monoclinic ZrO2 (space group P21/c), Cl on O's site next to Mg on Zr's site, charge 0, spin 1/2, on the O site with 3 Zr at a mean 2.09 Å, about C1 symmetry, nucleus: O with 2 Zr at 2.14 to 2.15 Å and 1 Mg at 2.33 Å, with the most spin by r2SCAN on HSE06 geometries (remark: this charge is never the stable one; in a test radical the isotropic part was over 25% off the all-electron value) → Fermi contact hyperfine coupling a_iso of ¹⁷O -87.6 MHz, A_dip(¹⁷O) (A∥ = A_iso + 2A_dip) -110 MHz
hexagonal lanthana (space group P3̄m1), nearest-neighbor Oᵢ–Zr_La pair, charge 0, spin 1/2, about Cs symmetry, nucleus: O with 1 Zr at 2.02 Å, 1 O at 2.12 Å and 2 La at 2.47 Å, part of the defect, 2.12 Å from the atom with the most spin by DD-PBE0 on HSE06 geometries (remark: this charge is never the stable one) → Fermi contact hyperfine coupling a_iso of ¹⁷O -77.0 MHz, A_dip(¹⁷O) (A∥ = A_iso + 2A_dip) -72.1 MHz, ¹⁷O nuclear quadrupole coupling e²Qq/h -7.77 MHz, net spin within the atom's Voronoi cell 0.457 electrons
cubic yttria (space group Ia3̄), Sc_Y defect, charge +1, spin 1/2, on the Y site with 6 O at a mean 2.28 Å, about C1 symmetry, nucleus: O with 1 Sc at 2.29 Å and 3 Y at 2.34 to 2.64 Å, with the most spin by DD-PBE0 on HSE06 geometries → Fermi contact hyperfine coupling a_iso of ¹⁷O -40.1 MHz, A_dip(¹⁷O) (A∥ = A_iso + 2A_dip) -118 MHz, ¹⁷O nuclear quadrupole coupling e²Qq/h -15.1 MHz, net spin within the atom's Voronoi cell 0.811 electrons
corundum (aluminum oxide), nearest-neighbor Zr_Al–Zr_Al pair, charge +1, spin 1/2, about D3 symmetry, nucleus: O with 3 Al at 1.85 to 2.00 Å and 1 Zr at 2.02 Å, 2.02 Å from the atom with the most spin, mean of 6 alike by HSE06 hybrid DFT → Fermi contact hyperfine coupling a_iso of ¹⁷O -2.03 MHz, A_dip(¹⁷O) (A∥ = A_iso + 2A_dip) -2.04 MHz, net spin within the atom's Voronoi cell 0.017 electrons, net p-electron spin within the atom's projector augmented-wave sphere 0.005 electrons
α-quartz SiO2 (space group P3221), S on O's site next to Sn on Si's site, charge +1, spin 1/2, about C1 symmetry, nucleus: O with 2 Si at 1.61 to 1.62 Å, 2.99 Å from the atom with the most spin by HSE06 hybrid DFT → Fermi contact hyperfine coupling a_iso of ¹⁷O -5.68 MHz, A_dip(¹⁷O) (A∥ = A_iso + 2A_dip) -2.64 MHz, ¹⁷O nuclear quadrupole coupling e²Qq/h -5.41 MHz, electric field gradient asymmetry parameter 0.21, net spin within the atom's Voronoi cell 0.015 electrons, s-projected spin magnetization within the atom's PAW sphere 0.001 electrons
hafnon (hafnium orthosilicate), nearest-neighbor V_O–F_O pair, charge -2, spin 1/2, about Cs symmetry, nucleus: O with 1 Si at 1.75 Å and 2 Hf at 2.08 to 2.20 Å, 3.91 Å from the atom with the most spin, mean of 2 alike by DD-PBE0 on HSE06 geometries → Fermi contact hyperfine coupling a_iso of ¹⁷O -21.9 MHz, A_dip(¹⁷O) (A∥ = A_iso + 2A_dip) -1.63 MHz, net spin within the atom's Voronoi cell 0.014 electrons
hafnia (HfO₂) (space group Pca2₁), Ti_Hf defect, charge -1, spin 1/2, about C1 symmetry, nucleus: O with 2 Hf at 2.01 to 2.10 Å and 1 Ti at 2.11 Å, 2.11 Å from the atom with the most spin by PBEsol on HSE06 geometries (remark: the electron may be partly the host's own) → Fermi contact hyperfine coupling a_iso of ¹⁷O 3.96 MHz, A_dip(¹⁷O) (A∥ = A_iso + 2A_dip) -1.24 MHz, ¹⁷O nuclear quadrupole coupling e²Qq/h 1.55 MHz, net spin within the atom's Voronoi cell 0.011 electrons
rutile germania, Cu_Ge defect, charge 0, spin 3/2, about Cs symmetry, nucleus: O with 2 Ge at 1.97 to 2.02 Å and 1 Cu at 1.98 Å, 1.98 Å from the atom with the most spin by HSE06 hybrid DFT → Fermi contact hyperfine coupling a_iso of ¹⁷O -33.3 MHz, A_dip(¹⁷O) (A∥ = A_iso + 2A_dip) -39.0 MHz, ¹⁷O nuclear quadrupole coupling e²Qq/h -11.1 MHz, electric field gradient asymmetry parameter 0.22, net spin within the atom's Voronoi cell 0.915 electrons, s-projected spin magnetization within the atom's PAW sphere 0.018 electrons
ordered Hf₀.₅Zr₀.₅O₂ (space group Pc), nearest-neighbor V_O–Sc_Hf pair, polar orthorhombic phase, Hf and Zr in alternate (001) planes, charge +2, spin 1/2, on the O site with 2 Hf and 1 Zr at a mean 2.11 Å, about C1 symmetry, nucleus: O with 2 Hf at 2.14 to 2.21 Å and 2 Zr at 2.20 to 2.22 Å, 2.72 Å from the atom with the most spin by r2SCAN on HSE06 geometries (remark: in a test radical the isotropic part was over 25% off the all-electron value) → Fermi contact hyperfine coupling a_iso of ¹⁷O -1.84 MHz, A_dip(¹⁷O) (A∥ = A_iso + 2A_dip) -3.69 MHz
rutile SnO2 (space group P42/mnm), Ir on Sn's site, charge +1, spin 1, about D2h symmetry, nucleus: O with 1 Ir at 1.94 Å and 2 Sn at 2.15 Å, 1.94 Å from the atom with the most spin, mean of 2 alike by PBEsol on HSE06 geometries → Fermi contact hyperfine coupling a_iso of ¹⁷O -2.09 MHz, A_dip(¹⁷O) (A∥ = A_iso + 2A_dip) -8.83 MHz, ¹⁷O nuclear quadrupole coupling e²Qq/h 5.65 MHz, net spin within the atom's Voronoi cell 0.168 electrons
magnesia (MgO) (space group Fm3̄m), nearest-neighbor Ti_Mg–B_Mg pair, charge +1, spin 1, about C1 symmetry, nucleus: O with 5 Mg at 2.08 to 2.12 Å and 1 Ti at 2.18 Å, 2.18 Å from the atom with the most spin by r2SCAN on HSE06 geometries (remark: in a test radical the isotropic part was over 25% off the all-electron value) → Fermi contact hyperfine coupling a_iso of ¹⁷O -3.15 MHz, A_dip(¹⁷O) (A∥ = A_iso + 2A_dip) -2.56 MHz
β-gallium(III) oxide, C_O defect, charge -1, spin 1/2, on the O site with 3 Ga at a mean 1.87 Å, about Cs symmetry, nucleus: O with 3 Ga at 1.84 to 1.96 Å, 2.99 Å from the atom with the most spin by r2SCAN on HSE06 geometries (remark: in a test radical the isotropic part was over 25% off the all-electron value) → Fermi contact hyperfine coupling a_iso of ¹⁷O -15.2 MHz, A_dip(¹⁷O) (A∥ = A_iso + 2A_dip) -4.73 MHz